First-principles data

According to DFT (PBEsol), ML SnS (SnS structure) (at +2% strain along the armchair axis with the other axis held, in a form that is relaxed from a start with the two planes slid opposite ways, and the metals close together between the chalcogens, on the polar form's lattice) (remark: not checked against measurements) has an E − E_polar of 384.29 meV per 4-atom cell.
At the hybrid DFT (HSE06) level, substitutional zinc on the aluminum site neighboring substitutional magnesium on the aluminum site in wurtzite AlN in P6_3mc (lowest-energy configuration for each charge state) (remark: the spin is unsure; not checked against measurements) shows a ΔEf (q = +1, EF = E_VBM) at a hydrostatic volume change ΔV/V0 = -1.5% of 191 meV, a ΔEf (q = +1, EF = E_VBM) at a hydrostatic volume change ΔV/V0 = +1.5% of -192 meV, a change in defect formation energy at -2% biaxial strain in the (001) plane for charge state +1, with the Fermi level at the VBM of 281 meV, a change in defect formation energy at +2% biaxial strain in the (001) plane for charge state +1, with the Fermi level at the VBM of -382 meV, a ΔE_form (-1% strain, uniaxial stress ∥ [100], q = +1, EF at VBM, most stable orientation) of 22 meV and a ΔE_form (+1% strain, uniaxial stress ∥ [100], q = +1, EF at VBM, most stable orientation) of -85 meV.
According to r2SCAN+rVV10, one H atom on free-standing monolayer 1H-MoS2 with one S vacancy in the upper face (where it lands from below) has an out-of-plane height above the sheet mid-plane of -2.81 Å, a net atomic charge of H from Bader analysis of 0.03 e, a local moment of H in the PAW sphere of 0.00 Bohr magnetons, a nearest-neighbor distance from guest H to sheet S of 1.36 Å, a largest sheet-atom displacement of 0.17 Å and a net spin magnetic moment μs of 1 Bohr magnetons.
According to r2SCAN+rVV10, an individual Hf adatom at the Ir(111) B-step with triangular microfacets (remark: the program warned about an electronic state) has a shortest distance to an Ir atom at the bottom of the step of 2.56 Å, a Bader charge at the step's foot of 1.65 e and an absolute Hirshfeld spin moment at the foot of the step of 0.00 Bohr magnetons.
At the ωB97X-D3(BJ) level, the reactant complex of the gas-phase protolysis ScCp2Cl + CH3OH → Sc(CH3O)CpCl + CpH (singlet state) shows a d(H–C) for the bond formed by the reaction of 3.28 Å and a Mayer bond order of the H–C bond formed in the reaction of 0.00.
According to DFT (r2SCAN), an extra Si atom in amorphous TaB2 (relaxed from the largest voids, mean over sites) (remark: this method missed its lab check; a learned potential made the glass; a lower path may be missing; single hops understate the barrier to diffusion) has a lowest single-hop migration barrier of 1.41 eV and a solution energy at the transition state of the lowest-barrier hop (bulk Si reference) of 2.55 eV.
According to harmonic transition-state theory on optB88-vdW//rev-vdW-DF2, the reaction ScCp2Cl* + Si* → ScCp2* + SiCl* on Sc/Si-terminated ScSi(010) (axes c < a < b) (remark: the same calculation in rev-vdW-DF2 missed its lab check on barriers; no saddle, and the path may rise further) has a log10 of the forward rate coefficient in s⁻¹ per surface site at 200 °C, for unit coverages of the reactants of -14.2, a log10 of the forward rate coefficient in s⁻¹ per surface site at 300 °C, for unit coverages of the reactants of -9.5 and a log10 of the forward rate coefficient in s⁻¹ per surface site at 400 °C, for unit coverages of the reactants of -6.1.
At the r2SCAN+rVV10//rev-vdW-DF2 level, the reaction Ru(C2H5)Cp(CO)2* → Ru(cyclo[CCHCHCHCH])(C2H5)(CO)2* + H* on Ru(10-15) precovered with 8.9 CO per nm² (lateral cell area: 1.69 nm²) (remark: the same calculation in rev-vdW-DF2 missed its lab check on clean surfaces' barriers; the barrier may be far too high, as the path may not begin at the reactant's lowest pose; any barrier to entering the layer is left out) shows an apparent activation energy relative to the gas-phase reactant of -2.02 eV.
At the ωB97X-D3(BJ) level, the gas-phase ligand exchange Sc(Me-amd)Cp2 + AlCl3 → ScCp2Cl + Al(Me-amd)Cl2 (Me-amd: N,N'-dimethylacetamidinate) shows a molar reaction entropy ΔrS at T = 298 K and p = 1 bar of 9.3 J/(mol K) and a ΣZPE(products) − ΣZPE(reactants) of 3.9 kJ mol⁻¹.
According to rev-vdW-DF2 on r2SCAN+rVV10 geometries, the reaction Si-O + NH3 → Si-NH2 + H-O of one molecule with one Si-O bond in vitreous Hf2Si2O5N2 (one low-TS site: 1.59 Å Si–O bond, target Si with 3 O and 1 N nearest neighbours, departing O with 1 Si and 1 Hf nearest neighbours at an angle of 132° to the bond) (remark: the same calculation in r2SCAN+rVV10 missed its lab check on reaction energies; a learned potential made the glass; other bonds change too; the search is unsure in glasses with a metal) has an E(product) − E(empty glass) − E(free molecule) of 0.23 eV.
At the r2SCAN-D4/SMD//B3LYP-D4 level, solution-phase oxidation of the Ge-Ge linkage of Ge(GeH3)2(OH)-GeH3 (a molecular cluster representing germanium) by H2O2 together with HF in water (3 additional explicit water molecules, 1 M preassociated etchant, stepwise oxidation) (remark: this method missed its lab check; ωB97M-V's barriers for Ge and SiGe are far above those from measured etch rates) shows a Gibbs energy of activation at 25 °C taken as the largest increase from the reactants or any preceding minimum of 98.8 kJ mol⁻¹ and a log10 of the Eyring rate constant per bond (s⁻¹) at 25 °C and 1 M preassociated etchant of -4.5.
At the LAK on r2SCAN geometries level, an O atom (bonded to 3 In; 3.42 Å from the defect) at interstitial H (charge -1; as a hydroxyl; nearest metals In at 2.6 Å, In at 2.6 Å, In at 2.7 Å, Zn at 2.9 Å and In at 2.9 Å) in amorphous indium zinc oxide with an atomic In:Zn ratio of 5:1 (remark: such values missed their lab check; a learned potential made the glass; it may ionize in a larger cell; metals trap two of the electrons, and in HSE06 such forms are almost never as stable as charge +1; includes a lasting rearrangement of the glass) shows a nuclear quadrupole coupling constant C_Q of ¹⁷O of 3.23 MHz.
At the hybrid DFT (HSE06) level, interstitial Pt inside the layer in free-standing monolayer 2H-MoTe2 (remark: the spin is unsure; may be a broken-symmetry spin state; such sites, shapes and spins missed their lab check) shows a net magnetic moment from spin at q = -2 of 2 Bohr magnetons.
At the PBEsol + Boltzmann transport with a constant mean free path level, hexagonal Mg3Pt in P6_3cm (crystal structure from r2SCAN) (remark: the same calculation in r2SCAN missed its lab check; may not be converged) shows a normal Hall coefficient at 295 K (low field along a, negative for n-type conduction) of 0.661 ×10⁻¹⁰ m³/C, a low-field ordinary Hall coeff. (295 K, B ∥ c, n-type negative) of 0.115 ×10⁻¹⁰ m³/C and a direction-averaged initial slope dρ_H/dB of the ordinary Hall resistivity at 295 K (negative if electron-like) of 0.479 ×10⁻¹⁰ m³/C.
According to r2SCAN+rVV10, layered hexagonal AlN, held flat, with Hf substituted on 6.25% of cation sites and 2.08% of cation sites left vacant for charge compensation (+1% biaxial strain relative to the wurtzite phase's (0001) plane, one Al44Hf3N48 SQS cell) (remark: the same calculation in HSE06 missed its lab check) has a theoretical bandgap (counting any defect levels) of 3.18 eV.
At the binary-encounter-Bethe (BEB) theory on G0W0 levels//ωB97X-D3(BJ) level, gaseous SiMe3(iPr) (name: isopropyltrimethylsilane) (remark: not checked against measurements) shows an ionization rate constant Kiz for Maxwellian electrons at Te = 2 eV of 4.3e-16 m³/s, an ionization rate constant Kiz for Maxwellian electrons at Te = 3 eV of 4e-15 m³/s, an ionization rate constant Kiz for Maxwellian electrons at Te = 5 eV of 2.8e-14 m³/s and an ionization rate constant Kiz for Maxwellian electrons at Te = 10 eV of 1.5e-13 m³/s.
At the optB88-vdW on rev-vdW-DF2 geometries level, an ordered monolayer of the amine C18H39N (R-NH2 → RNH2*, R = octadecyl) on uncoated wurtzite-phase ZnO (10-10) (remark: not checked against measurements; a small difference, which magnifies errors) shows a grafting energy per additional molecule between grafting densities of 2.98 and 3.98 nm⁻² (negative = favourable) of -3.3 eV and a grafting energy per additional molecule between grafting densities of 3.98 and 4.47 nm⁻² (negative = favourable) of -2.7 eV.
At the r2SCAN with HSE06 band edges level, the tungsten interstitial in m-ZrO2 (remark: a lower state may be missing; spin-orbit coupling matters here, and is left out; less sure for a partly filled d or f shell; a charge may not be stable; the host's gap may be too narrow) shows a (0/-1) CTL above the VBM of 4.68 eV, a (0/-1) CTL below the CBM of 0.53 eV, a (-1/-2) CTL above the VBM of 4.76 eV and a (-1/-2) CTL below the CBM of 0.45 eV.
At the RPBE//rev-vdW-DF2 level, AlH(CH3)2 adsorbed on Al-terminated θ-CuAl2(001) precovered with 1.1 iPr-amd per nm² (1.83 nm² cell, iPr-amd: N,N'-diisopropylacetamidinate) (remark: the same calculation in rev-vdW-DF2 missed its lab check on clean surfaces) shows an energy of adsorption (negative = exothermic) of -0.55 eV.
According to transition-state theory with Eckart tunneling on r2SCAN-D4//ωB97X-D3(BJ), the gas-phase protolysis SiCl3OCH3 + CH3OH → SiCl2(OCH3)2 + HCl (remark: the same calculation in ωB97M-V missed its lab check on rates) has a log10 of the high-pressure-limit rate constant (cm³ molecule⁻¹ s⁻¹) at 100 °C of -22.9, a log10 of the high-pressure-limit rate constant (cm³ molecule⁻¹ s⁻¹) at 200 °C of -21.2, a log10 of the high-pressure-limit rate constant (cm³ molecule⁻¹ s⁻¹) at 300 °C of -20.1 and a log10 of the high-pressure-limit rate constant (cm³ molecule⁻¹ s⁻¹) at 400 °C of -19.3.
At the harmonic transition-state theory on RPBE//rev-vdW-DF2 level, the bond-breaking step (CH3)3CNH2* → (CH3)3CNH* + hydrogen adatom on molybdenum (110) with a preadsorbed N(CH3)2 density of 3.6 nm⁻² (lateral cell area: 1.12 nm²) (remark: the layer rearranges into a higher form than its reference, and a lower one may exist; may be too fast, as any rise to the separated fragments isn't counted) shows a log10(reaction probability per collision from the gas) at 300 °C, site blocking by the layer ignored of -26.9.
At the LAK on r2SCAN geometries level, a Zn atom (bonded to 4 O; 3.21 Å from the defect) at an O vacancy (charge 0; the missing O was bonded to 1 Ga and 3 Zn; nearest metals Zn at 1.7 Å, Zn at 1.8 Å, Zn at 1.9 Å, Ga at 3.0 Å and Zn at 3.2 Å) in amorphous gallium zinc oxide with an atomic Ga:Zn ratio of 1:2 (remark: such values missed their lab check; a learned potential made the glass; includes a lasting rearrangement of the glass) shows a ⁶⁷Zn quadrupole coupling C_Q (eQV_zz/h) of -32.6 MHz.
At the LAK on r2SCAN+rVV10 geometries level, 2H-MoS2 (P63/mmc) containing 2.3×10²¹ cm⁻³ substitutional Te_S defects (6.25% of S sites) (periodically doped bulk layered solid, neutral dopants, cell held at the pristine r2SCAN+rVV10 size and shape, no spin-orbit interaction) (remark: not checked against measurements) shows a conduction band velocity renormalization v/v_undoped at the nominal Fermi level for one electron per dopant (corrected for Brillouin-zone folding) of 1.1, an unfolded conduction-band spectral weight at the Fermi level expected for one electron per dopant of 89 %, a Te-derived fraction of the conduction band (CB) at the nominal Fermi level for one electron per impurity of 3.3 % and a site-projected conduction-band weight (replaced atom, before doping, at the level reached with one electron per dopant) of 1.8 %.
At the rev-vdW-DF2//r2SCAN+rVV10 level, the reaction Al* + 3 F* + 3 Ga(NMe2)3(g) → Al vacancy + Al(NMe2)3(g) + 3 GaF(NMe2)2(g) at a top Al atom (originally bonded to 6 F) on six-coordinate site of α-AlF3(01-12) (A = 1.92 nm² per surface cell) (remark: r2SCAN+rVV10 missed its lab check on which materials etch) shows an energy of the overall reaction per atom removed of 5.76 eV.
At the r2SCAN+rVV10 on r2SCAN geometries level, an extra Y atom in fluorosilicate glass (SiOF) with 7% F (charge +1, Fermi level at mid-gap, mean over cells' lowest sites) (remark: not checked against measurements; the glass is a bond-switching model) shows a solution energy with respect to elemental bulk Y of -1.48 eV and an insertion energy relative to an isolated Y atom of -5.82 eV.
According to HISS, extra O atom at an interstitial site near the amorphous HfO2/amorphous Al2O3 interface (depth 0.9 Å from interface 2 into amorphous Al2O3, bonded to 2 O (charge +2), to 2 Al + 2 Hf (charge -2), EF at VBM(a-HfO2), relative to gas-phase O2 molecules) (remark: one site in one model; its depth differs with its charge; not checked against measurements) has a formation energy (q = +2) of -1.35 eV and a formation energy (q = +1) of 0.27 eV.
At the rev-vdW-DF2//r2SCAN+rVV10 level, the removal of one surface atom as AuH2(g) on H-covered Au(100) at a coverage of 23.8 H atoms/nm², starting from the clean surface (A = 1.34 nm² per surface cell) (remark: not checked against measurements; a rebuilt layer, which a real surface needn't reach; an upper bound) shows a ΔE_rem (minimum over sites found, any ligands supplied by the surface) of 2.37 eV.
According to r2SCAN with semicore states, an O atom (bonded to 3 In and 1 Zn at 2.13 to 2.33 Å) in amorphous indium zinc oxide with an atomic In:Zn ratio of 1:2 (melt-quench model no. 7, without defects) (remark: such values missed their lab check; a learned potential made the glass) has a nuclear quadrupole coupling constant C_Q of ¹⁷O of -2.92 MHz.
At the r2SCAN+rVV10 level, the band of the Si-O stretch of OH bonded to Si (mixed with the motion of the slab's own bonds; the higher in wavenumber of 2 such; one mode per cell) at the reacting site after the step Mg-O-H* + HfCl4 → Mg-O-HfCl3* + HCl (earlier: MgCp2 binds at O-H and loses Cp as CpH, then H2O replaces the grafted group's Cp with OH, releasing CpH) on α-cristobalite SiO2(101) surface with 4.9 single silanol groups per nm² (A_cell = 1.6 nm²) (remark: such values missed their lab check in r2SCAN+rVV10; the product may have lower forms) shows a vibrational frequency in the harmonic approximation of 985 cm-1 and a harmonic frequency with H replaced by D of 959 cm-1.
At the rev-vdW-DF2 level, CH3OH adsorbed on a (211) rhodium surface already carrying 1.7 ethylcyclopentadienyl ligands per square nanometer (lateral cell area: 1.78 nm²) shows a smallest bond length between O of the adsorbate and Rh of the surface of 2.31 Å, a C-H bond length of the adsorbed species of 1.10 Å, a C-O bond length of the adsorbed species of 1.44 Å and an O-H bond length of the adsorbed species of 1.00 Å.
At the binary-encounter-Bethe (BEB) theory on G0W0 levels//ωB97X-D3(BJ) level, gaseous GeMe(OH)3 (name: trihydroxy(methyl)germane) (remark: not checked against measurements) shows an ionization rate constant Kiz for Maxwellian electrons at Te = 2 eV of 1.3e-16 m³/s, an ionization rate constant Kiz for Maxwellian electrons at Te = 3 eV of 1.5e-15 m³/s, an ionization rate constant Kiz for Maxwellian electrons at Te = 5 eV of 1.2e-14 m³/s and an ionization rate constant Kiz for Maxwellian electrons at Te = 10 eV of 7.1e-14 m³/s.
According to DFT (r2SCAN), an O atom (of a hydroxyl; neighbours Ga at 1.89 Å (which has 4 O), Zn at 2.10 Å (3 O), Zn at 2.44 Å (5 O); H at 0.995 Å; 1.0 Å from the defect) at an O vacancy holding two H (charge +2; as one H on metal and a hydroxyl; the missing O was bonded to 4 Zn; nearest metals Zn at 1.9 Å, Zn at 2.0 Å, Zn at 2.4 Å, Zn at 2.7 Å and Zn at 3.5 Å) in amorphous gallium zinc oxide with an atomic Ga:Zn ratio of 1:5 (remark: not checked against measurements; a learned potential made the glass; without the cell's charged background, about 0.2 eV higher per unit of positive charge; with the core hole its sign may differ) has an O 1s binding energy shift in the initial-state approximation, relative to the O mean in the pristine film of 0.94 eV and an initial-state oxygen 1s core-electron binding energy minus that of the same atom without the defect of 1.32 eV.